Computed values

the first transition state for cleavage of the Ga–As bond in the GaAs cluster model Ga(OH)2(H2O)-AsH2 by OH⁻ in aqueous solution (no further explicit waters, etchant at 1 mol/L, hydrolysis; at this point: Ga-O forms and Ga-As breaks) was studied in ωB97M-V/SMD//B3LYP-D4, where its Ga-As Wiberg bond order (bond to the leaving group) equals 0.26, its intrinsic atomic orbital charge on the central Ga equals 1.27 e, its intrinsic atomic orbital charge on the leaving As equals -0.60 e and its Ga-O Wiberg bond order (forming bond) equals 0.34. the third transition state in the aqueous cleavage of the Ga-As bond of Ga(OH)2(H2O)-AsH2 (a cluster model of GaAs) by acetic acid (3 further explicit waters, etchant at 1 mol/L, a path on which the metal first binds the new group; at this point: Ga-As breaks) was studied in ωB97M-V/SMD//B3LYP-D4, where its Ga-As Wiberg bond order (bond to the leaving group) equals 0.22, its intrinsic atomic orbital charge on the central Ga equals 1.30 e and its intrinsic atomic orbital charge on the leaving As equals 0.20 e. Within ωB97M-V/SMD//B3LYP-D4, the second TS of hydrolytic Ga–As bond scission by H2O in aqueous Ga(OH)2(H2O)-AsH2 (a molecular model of GaAs) (2 further explicit waters, in pure water, hydrolysis; at this point: Ga-As breaks) is found to have a Ga-As Wiberg bond order (bond to the leaving group) of 0.25, an intrinsic atomic orbital charge on the central Ga of 1.28 e and an intrinsic atomic orbital charge on the leaving As of 0.21 e. the GaAs model cluster Ga(OH)2(H2O)-AsH2 at the third transition state of its gallium–arsenic bond cleavage by H3PO4 in aqueous medium (3 further explicit waters, etchant at 1 mol/L, a path on which the metal first binds the new group; at this point: Ga-As breaks) was studied in ωB97M-V/SMD//B3LYP-D4, where its Ga-As Wiberg bond order (bond to the leaving group) equals 0.32, its intrinsic atomic orbital charge on the central Ga equals 1.26 e and its intrinsic atomic orbital charge on the leaving As equals 0.24 e. Within ωB97M-V/SMD//B3LYP-D4, the GaAs model cluster Ga(OH)2(H2O)-AsH2 at the third transition state of its gallium–arsenic bond cleavage by H2SO4 in aqueous medium (3 further explicit waters, etchant at 1 mol/L, its parts already together, a path on which the metal first binds the new group; at this point: Ga-As breaks) is found to have a Ga-As Wiberg bond order (bond to the leaving group) of 0.19, an intrinsic atomic orbital charge on the central Ga of 1.29 e and an intrinsic atomic orbital charge on the leaving As of 0.18 e. Within ωB97M-V/SMD//B3LYP-D4, the first transition state in the aqueous oxidation of the Ga-As bond of Ga(OH)2(H2O)-AsH2 (a cluster model of GaAs) by H2O2 (4 further explicit waters, etchant at 1 mol/L, multistep oxidation; at this point: As-O forms, O-O breaks and 2 H transfers) (remark: probably too high, as this functional overestimates saddles with a long O-O bond) is found to have a Ga-As Wiberg bond order (bond to the leaving group) of 0.88, an intrinsic atomic orbital charge on the central Ga of 1.10 e and an intrinsic atomic orbital charge on the leaving As of 0.05 e. the Ga(OH)2(H2O)-AsH2 cluster model of GaAs in the second intermediate state of gallium–arsenic bond scission by HF2⁻ in water (3 further explicit waters, etchant at 1 mol/L, a path on which the metal first binds the new group; at this point: with the bond whole and a new group other than water on the metal) was studied in ωB97M-V/SMD//B3LYP-D4, where its Ga-As Wiberg bond order (bond to the leaving group) equals 0.68, its intrinsic atomic orbital charge on the central Ga equals 1.22 e, its intrinsic atomic orbital charge on the leaving As equals 0.40 e and its Ga-F Wiberg bond order (new bond) equals 0.56. Within ωB97M-V/SMD//B3LYP-D4, the intermediate in the aqueous cleavage of the Ga-As bond of GaCl2(H2O)-AsH2 (a cluster model of GaAs) by water (3 further explicit waters, in pure water, hydrolysis; at this point: with the bond whole and no new group other than water on the metal) is found to have a Ga-As Wiberg bond order (bond to the leaving group) of 0.70, an intrinsic atomic orbital charge on the central Ga of 0.86 e and an intrinsic atomic orbital charge on the leaving As of 0.41 e. the third transition state in the aqueous oxidation of the Ga-As bond of Ga(OH)2(H2O)-AsH2 (a cluster model of GaAs) by H2O2 with H3O⁺ (3 further explicit waters, etchant at 1 mol/L, its parts already together, multistep oxidation; at this point: Ga-As breaks) was studied in ωB97M-V/SMD//B3LYP-D4, where its Ga-As Wiberg bond order (bond to the leaving group) equals 0.36, its intrinsic atomic orbital charge on the central Ga equals 1.28 e and its intrinsic atomic orbital charge on the leaving As equals 0.71 e. GaCl2(H2O)-AsH2(aq) (prior to attack on the bond marked by the dash) was studied in ωB97M-V/SMD//B3LYP-D4, where its Ga-As Wiberg bond order (bond to the leaving group) equals 0.99, its intrinsic atomic orbital charge on the central Ga equals 0.76 e, its intrinsic atomic orbital charge on the leaving As equals -0.07 e, its HOMO energy equals -9.093 eV and its LUMO energy (may be a diffuse state) equals 0.438 eV. the second intermediate in the aqueous cleavage of the Ga-As bond of Ga(OH)2(H2O)-AsH2 (a cluster model of GaAs) by acetic acid (3 further explicit waters, etchant at 1 mol/L, a path on which the metal first binds the new group; at this point: with the bond whole and a new group other than water on the metal) was studied in ωB97M-V/SMD//B3LYP-D4, where its Ga-As Wiberg bond order (bond to the leaving group) equals 0.41, its intrinsic atomic orbital charge on the central Ga equals 1.23 e and its intrinsic atomic orbital charge on the leaving As equals 0.28 e. the second transition state in the aqueous cleavage of the Ga-As bond of Ga(OH)2(H2O)-AsH2 (a cluster model of GaAs) by H3PO4 (2 further explicit waters, etchant at 1 mol/L, a path on which the metal first binds the new group; at this point: 2 H transfers) was studied in ωB97M-V/SMD//B3LYP-D4, where its Ga-As Wiberg bond order (bond to the leaving group) equals 0.84, its intrinsic atomic orbital charge on the central Ga equals 1.14 e and its intrinsic atomic orbital charge on the leaving As equals 0.16 e. Within ωB97M-V/SMD//B3LYP-D4, the intermediate (INT) along the aqueous-phase pathway for Ga–As bond breaking by the OH⁻ anion in the Ga(OH)2(H2O)-AsH2 cluster model of GaAs (no further explicit waters, etchant at 1 mol/L, hydrolysis; at this point: with the bond broken and no new group other than water on the metal) is found to have a Ga-As Wiberg bond order (bond to the leaving group) of 0.04, an intrinsic atomic orbital charge on the central Ga of 1.36 e and an intrinsic atomic orbital charge on the leaving As of -0.60 e. the GaAs model cluster GaCl2(H2O)-AsH2 at the third transition state of its gallium–arsenic bond cleavage by HBr in aqueous medium (3 further explicit waters, etchant at 1 mol/L, its parts already together, a path on which the metal first binds the new group; at this point: Ga-As breaks) was studied in ωB97M-V/SMD//B3LYP-D4, where its Ga-As Wiberg bond order (bond to the leaving group) equals 0.34, its intrinsic atomic orbital charge on the central Ga equals 0.73 e and its intrinsic atomic orbital charge on the leaving As equals 0.24 e. the GaAs model cluster GaCl2(H2O)-AsH2 at the third transition state of its gallium–arsenic bond cleavage by HCl in aqueous medium (3 further explicit waters, etchant at 1 mol/L, its parts already together, a path on which the metal first binds the new group; at this point: Ga-As breaks) was studied in ωB97M-V/SMD//B3LYP-D4, where its Ga-As Wiberg bond order (bond to the leaving group) equals 0.32, its intrinsic atomic orbital charge on the central Ga equals 0.80 e and its intrinsic atomic orbital charge on the leaving As equals 0.23 e. the first activated complex formed as H3PO4 splits the gallium–arsenic bond of Ga(OH)2(H2O)-AsH2 (a cluster mimicking GaAs) in aqueous solution (4 further explicit waters, etchant at 1 mol/L, a path on which the metal first binds the new group; at this point: Ga-O forms) was studied in ωB97M-V/SMD//B3LYP-D4, where its Ga-As Wiberg bond order (bond to the leaving group) equals 1, its intrinsic atomic orbital charge on the central Ga equals 1.04 e, its intrinsic atomic orbital charge on the leaving As equals -0.08 e and its Ga-O Wiberg bond order (forming bond) equals 0.11.